Computed values

At the DD-PBE0 level, diffusion of the Ge interstitial or interstitialcy along the Σ5 (310)[001] symmetric tilt grain boundary in diamond-cubic Si (charge state of the defect: 0) (remark: not checked against measurements; its electronic state is unsure) shows a segregation energy from the same defect in bulk Si (negative if bound) of -1.34 eV.